Computed values

| Compound | Symmetry | Case | Method | Remark | Result |
|---|---|---|---|---|---|
| reaction Mo(CH2CHCH2)Cp(CO)2* → Mo(CH2CCH2)Cp(CO)2* + H* on Mo(321) precovered with 1.8 CH2CHCH2 per nm² | - | 1.67 nm² cell | r2SCAN+rVV10//rev-vdW-DF2 | the same calculation in rev-vdW-DF2 missed its lab check on clean surfaces' barriers; the layer rearranges into a higher form than its reference, and a lower one may exist; the search may have missed a lower arrangement of the layer | energy of the activated complex relative to the reactant in the gas phase -4.79 eV |
| amorphous Ru$_{46}$W$_{28}$N$_{26}$ with one Ru atom replaced by V | - | mean over sites | PBEsol on r2SCAN geometries | not checked against measurements; a learned potential made the glass; other atoms move most in some hops; some hops don't start from their lowest state; some hops differ from the host atom's; only 2 sites gave a value; sites were chosen for an easy hop of the host's atom | relative activation energy for vacancy hopping vs Ru (barrier difference less binding) -0.59 eV |
| rutile (titanium dioxide) | - | Zn-for-Ti substitution (Zn$_{\mathrm{Ti}}$), charge -1, spin 1/2, about Cs symmetry, nucleus: O with 3 Ti at 1.93 to 2.00 Å, 2.72 Å from the atom with the most spin, mean of 2 alike | DD-PBE0 on HSE06 geometries | this charge is never the stable one | ¹⁷O Fermi contact term -7.02 MHz; axial component of the ¹⁷O hyperfine tensor, (A∥ − A$_{iso}$)/2 -6.57 MHz; ¹⁷O NQCC 1.62 MHz; spin-up minus spin-down electron count in the atom's Voronoi cell 0.038 electrons |
| interstitial O at the asymmetric 35.4° grain boundary (1 -4 1)/(-11 -4 5) (Σ27) in fcc Ir | - | site ranked 88 of 123 from the most stable by a learned potential, 1.06 solute atoms per nm² | LAK + Landauer transport | the same calculation in r2SCAN missed its lab check on pure metals' clean boundaries | Δγ$_{GB}$ (specific resistance change from the clean GB) 0.043 fΩ m²; resistance-area product 0.692 fΩ m²; mean electron reflection probability for incidence from the (1 $\bar{4}$ 1) grain 58.5 %; mean electron reflection probability for incidence from the ($\bar{1}$1 $\bar{4}$ 5) grain 57.7 %; Landauer conductance divided by cross-sectional area 0.8396 ×10¹⁵ S/m² |
| α-cristobalite SiO2(101) with 4.9 single silanols per nm² | - | reaction O-WF5* + HCOOH → O-WF4(O2CH)* + HF (co-reactant's ligand exchange; following O-H* + WF6 → O-WF5* + HF; the grafted W is bonded to one O of the surface), 1.63 nm² cell | r2SCAN+rVV10 | so low a frequency is only rough | lower bound on the imaginary frequency of the transition state 119 1/cm |
| HfO2 | Pca21 | Sc on Hf's site next to Si on Hf's site, charge -2, spin 1/2, about C1 symmetry, nucleus: O with 1 Si at 1.68 Å and 2 Hf at 2.17 to 2.22 Å, 1.68 Å from the atom with the most spin | PBEsol on HSE06 geometries | the electron may be partly the host's own; the sign means little, as η is near 1 | ¹⁷O NQCC 2.90 MHz |
| gaseous CoF2(NH2) | - | name: amidodifluorocobalt | binary-encounter-Bethe (BEB) theory on Hartree-Fock orbitals with an ωB97M-V threshold | not checked against measurements | total electron impact ionisation cross-section at 12 eV 0.0570 Å² |
| wurtzite GaN | P63mc | As on N's site next to Mn on Ga's site, charge 0, spin 2, about C3v symmetry, nucleus: Ga with 4 N at 1.92 to 1.99 Å, 2.8 Å from the atom with the most spin, mean of 3 alike | r2SCAN on HSE06 geometries | the isotropic part lacks core polarization; in a test radical the isotropic part was over 25% off the all-electron value | ⁶⁹Ga isotropic hyperfine coupling 5.83 MHz; b(⁶⁹Ga) (axial hf term, A∥ = a + 2b) 0.59 MHz |
| N on O's site with added H near the interface of amorphous Al2O3 on bixbyite In2O3(001) | - | 7.2 Å into the bixbyite In2O3 from interface 1 | HISS | one site in one model; the defect moves or rebonds away from this site; an unsure charge correction; the passivant doesn't stay bonded at the defect; a nearby site is lower; a lower state of another sort isn't counted; not checked against measurements | dissociation energy for release of a free H atom, defect charge q = +4 in both initial and final states 3.24 eV |
| Rh(PF$_3$) adsorbed on the Si-terminated (011) surface of MnP-type RhSi (axes b < a < c) with 15.2 Si per nm² adsorbed beforehand | - | 1.58 nm² cell | rev-vdW-DF2 | this method missed its lab check on clean surfaces | E$_{form}$ using solid Rh and HF, PH$_3$ and H$_2$ gases as references -3.75 eV; E$_{ads}$ − E$_{ads}$(clean surface), positive if weaker -1.19 eV |
| SiH3SiHSiH3 adsorbed on Si-terminated CoSi2(111) precovered with 0.7 iPr-dad per nm² | - | 1.49 nm² cell, iPr-dad: 1,4-diisopropyl-1,4-diazabutadiene | rev-vdW-DF2 | a pose with a barely broken bond is lower; an adsorbed state may be short-lived | Bader charge on the adsorbate (net) -0.09 e; change in work function due to adsorption 0.26 eV; highest unscaled harmonic adsorbate frequency ω$_{max}$ 2131 1/cm |
| amorphous As2Se3 | - | reaction As-Se + H2 → As-H + H-Se of one molecule with one As-Se bond, at one 2.67 Å bond picked for a low transition state, with the attacked As bonded to 3 Se, and the leaving Se to 2 As at an angle of 108° to the bond | transition-state theory on r2SCAN+rVV10 | not checked against measurements; a learned potential made the glass; no tunnelling or back reaction | log₁₀ A (pre-exponential factor A in s⁻¹, with zero-point correction, 900 °C) 12.1 |
| gas-phase ligand-exchange reaction Ga(CH$_3$)$_3$ + GeH$_4$ → GaH(CH$_3$)$_2$ + GeH$_3$CH$_3$ | - | - | PW6B95-D3(BJ)//ωB97X-D3(BJ) | not checked against measurements | ΔH‡(298 K) relative to separated reactants on the singlet surface 127.8 kJ mol⁻¹ |
| α-alumina | R$\bar{3}$c, no. 167 | Ca-vacancy pair (Ca$_{\mathrm{Al}}$–V$_{\mathrm{O}}$), charge +1, atom: Ca with 7 O at 2.10 to 2.87 Å, part of the defect | PBEsol ΔSCF on r2SCAN geometries | such values missed their lab check, which had only other elements | Ca 2p binding energy minus that of calcium substituting for aluminum in charge state -1 2.18 eV |
| solid Fe(C15H19)2 (C15H19 has SMILES CC(C)c1c[c-](C(C)C)c2ccccc12) | - | molecular crystal, space group P21/c, 4 formula units per primitive cell | rev-vdW-DF2 | - | average Fe-C bond distance 2.068 angstrom; min. intermol. H-H dist. 1.90 angstrom; closest intermolecular C···H contact 2.70 angstrom; min. intermol. C-C dist. 3.62 angstrom |
| zinc-blende GaAs | F-43m | N on As's site next to Si on As's site, charge -1, Cs symmetry, local vibrational mode: the 2nd highest of 6 | RPBE at r2SCAN's lattice | - | ω$_{harm}$ (64-site cell, 1 k-point) 440 1/cm |
| first transition state in the aqueous cleavage of the Si-N bond of Si(NH$_2$)$_3$-NH$_2$ (a cluster model of silicon nitride) by acid hydrolysis with H$_3$O⁺ | - | 4 further explicit waters, etchant at 1 mol/L, associative path; at this point: Si-O forms | ωB97M-V/SMD//B3LYP-D4 | - | Wiberg bond index of the Si–N bond to the leaving group 0.86; intrinsic atomic orbital partial charge on the central silicon atom 1.75 e; IAO partial charge of the leaving nitrogen atom -1.04 e; Wiberg index for the partially formed Si-O bond 0.12 |
| amorphous In$_2$O$_3$ | - | O atom (bonded to 4 In; 2.84 Å from the defect) at two interstitial H from a split H2 (charge 0; as one H on metal and a hydroxyl; the metals nearest to either H are In at 1.7 Å, In at 2.7 Å, In at 2.8 Å, In at 2.9 Å and In at 3.2 Å) | r2SCAN | such values missed their lab check; a learned potential made the glass; includes a lasting rearrangement of the glass | ¹⁷O C_Q -3.63 MHz; electric-field-gradient (EFG) asymmetry η 0.45 |
| bare (10$\bar{1}$0) facet of hexagonal wurtzite ZnO | - | O atom (in C5HF6O2; bonded to C, and to Zn of the surface; one of 2 alike) of reacted hexafluoroacetylacetone (enol) (split into C5HF6O2 (on Zn) and H (on O)), coverage 0.75 per nm² | r2SCAN ΔSCF on r2SCAN+rVV10 geometries | not checked against measurements; other products may be lower | core-level O 1s binding-energy shift relative to O bonded to C in gaseous Hhfac -1.60 eV; initial-state part of the O 1s shift (relative to O bonded to C in gaseous Hhfac) -0.18 eV; final-state effect on the O 1s binding-energy shift with respect to O bonded to C in gaseous hexafluoroacetylacetone -1.42 eV |
| 4-atom Ta cluster on the bare NiAl(110) surface | - | lowest form found, unreacted with the surface | r2SCAN+rVV10 | this method missed its lab check | energy gain per atom on clustering of isolated adatoms (positive if clustering is favourable) 1.19 eV; energy to remove one atom from the cluster as an isolated adatom 1.89 eV; E$_f$/atom, referenced to the bulk metal 1.81 eV; E$_b$/n relative to isolated gas-phase atoms (positive = bound) 6.49 eV; binding energy relative to separate adsorbed clusters of 2 and 2 atoms (positive if bound) 3.19 eV |
| freestanding (010)-oriented Hf$_{0.5}$Zr$_{0.5}$O$_2$ thin film 6 cation layers thick, cut from the ferroelectric orthorhombic Pca2_1 phase | - | polar axis c, Hf and Zr in alternate planes, 2×1 cell, bare, doped with 1 La for Hf and 1 interstitial H per 53 Å² cell, dopants in the outermost cation layer | r2SCAN+rVV10 | not checked against measurements | average bond-vector distortion on doping, cation layer 1 counted from the dopant side 0.30 angstrom; average bond-vector distortion on doping, cation layer 2 counted from the dopant side 0.21 angstrom; average bond-vector distortion on doping, cation layer 3 counted from the dopant side 0.07 angstrom; average bond-vector distortion on doping, cation layer 4 counted from the dopant side 0.02 angstrom; average bond-vector distortion on doping, cation layer 5 counted from the dopant side 0.01 angstrom; average bond-vector distortion on doping, cation layer 6 counted from the dopant side 0.00 angstrom |
| SiO$_2$ film on the Si(110) substrate | - | O atom (bonded to 3 Si at 1.75 to 1.81 Å; 2.5 Å from the defect's centre; 0.4 Å into the Si from the interface) at interstitial H (charge +1; 0.1 Å into the amorphous SiO2 from the interface) in a stack | PBEsol ΔSCF on HSE06 geometries | atoms' shifts narrowly missed their lab check; one small model of the interface; includes this model's interface dipole | ΔE$_B$(O 1s) referenced to the average line position inside the a-SiO$_2$ layer without the defect 0.95 eV; initial-state term of the O 1s XPS chemical shift, measured from the mean peak position within the amorphous SiO$_2$ layer of the model without the defect 2.36 eV; O 1s CLS, screening part (ref. mean line inside defect-free a-SiO$_2$) -1.41 eV |
| gas-phase silylation ScCp2Cl + SiH4 → Sc(SiH3)CpCl + CpH | - | - | r2SCAN-D4//ωB97X-D3(BJ) | not checked against measurements; the saddle lies below the separated products | ΔH‡(298 K) relative to separated reactants on the singlet surface 115.9 kJ mol⁻¹ |
| CuAl$_2$ (copper dialuminide) | I4/mcm, no. 140 | free-standing (101) nanofilm (thickness 1.12 nm), 18 atomic layers, both faces Al-terminated and cut 0.34 Å above the next Cu layer, with 4.3 O atoms/nm² adsorbed in an ordered layer on the top face, 300 K, current along [1-1-1], by projection on atomic spheres | r2SCAN | - | ballistic conductance projected onto layer 18 from the top (Al), normalised to the total 4.1 % |
| reaction Ni(EtCp)2(g) + 37/2 O2(g) → Ni(s) + 14 CO2(g) + 9 H2O(g) | - | - | ωB97M(2) with measured sublimation enthalpies | the same calculation in ωB97M-V missed its lab check | enthalpy of reaction at 298 K -79.59 eV |
| vacant O site near the interface of orthorhombic-phase HfO$_2$(100) on amorphous SiO$_2$ | - | 0.3 Å into the orthorhombic HfO2 from interface 2, at a site bonded to 2 Hf + 1 Si | r2SCAN | one site in one model; a metastable level in HSE06; a nearby site is lower; a lower state of another sort isn't counted; the same calculation in HSE06 missed its lab check | trap energy above the o-HfO$_2$ valence band maximum, +1/0 transition 1.80 eV |
| ruthenium substituting for tungsten next to one hydrogen adatom in free-standing monolayer 2H-WS$_2$ | - | - | HSE06 | a hybrid suits the metal reservoir poorly; a lower bound, as the guest's own compounds aren't counted; not checked against measurements | energy of formation of the charge-neutral defect in tungsten-rich conditions, using hcp Ru as the Ru source and H$_2$ gas as the H source 2.96 eV; energy of formation of the charge-neutral defect in sulfur-rich conditions, using hcp Ru as the Ru source and H$_2$ gas as the H source 0.21 eV |
| otherwise hydrogen-saturated 2×1 silicon (001) surface | - | band of the umbrella of SiH3 bonded to Ge (one mode per cell) at the reacting site after the step SiH3CH3(g) → SiH3* + CH3* (at the two atoms of one dimer (bare Si and bare Ge)), 2.4 nm² cell | r2SCAN+rVV10 | the product may have lower forms | ω$_{harm}$ 857 1/cm; harmonic frequency ω of the deuterated analog (D for H) 632 1/cm |
| clean (100)-oriented TiN surface | - | surface N atom (bonded to 5 Ti, and to Si of the adsorbate; 0.3 Å above the adsorbate-free surface's top heavy atom) beside intact adsorbed SiMeCl3, coverage 0.86 per nm² | PBEsol ΔSCF on r2SCAN+rVV10 geometries | its lab check passed, but had no case like this; at best metastable, as a reacted form is lower | N 1s binding energy (referenced to the Fermi level, calibrated to one measured line) 397.75 eV; ΔE$_B$(N 1s) relative to the substrate line 0.32 eV |
| slab model of the tetragonal Hf$_{0.5}$Zr$_{0.5}$O$_2$ (110) surface (P42/nmc, free-standing, 2 cation layers) | - | indexed on a 3.6 × 3.6 × 5.2 Å cell, Hf and Zr in alternate planes, in-plane lattice relaxed, with areas as cut, bare | HSE06 on r2SCAN+rVV10 geometries | not checked against measurements; the film left that phase as it relaxed, and what it became depends on the search; the k-mesh can miss a band edge | VBM depth below the mean vacuum level of the two faces 9.44 eV; E$_{vac}$ − E$_{CBM}$ averaged over both faces 2.97 eV; calculated energy band gap (counting any surface states) 6.47 eV |
| first transition state in the aqueous oxidation of the Si-Si bond of SiH(OH)-Si on an edge of a ten-atom cage cut from silicon and capped with H, as on a (100) face (a cluster model of silicon) by ClO⁻ | - | 3 further explicit waters, etchant at 1 mol/L, multistep oxidation; at this point: Si-O forms | ωB97M-V/SMD//B3LYP-D4 | - | Wiberg bond index of the Si–Si bond to the leaving group 0.92; intrinsic atomic orbital partial charge on the central silicon atom 0.82 e; IAO partial charge of the leaving silicon atom -0.03 e; Wiberg index for the partially formed Si-O bond 0.19 |
| bare WC(0001), ending in W | - | ordered monolayer of the amine C12H27N (R-NH2 → RNH2*, R = dodecyl), 4.55 molecules per nm², 1 per cell | optB88-vdW on rev-vdW-DF2 geometries | this kind of calculation missed its lab check; such changes were mostly too negative; noisy by about 0.05 eV | work function difference (coated minus uncoated) -2.80 eV |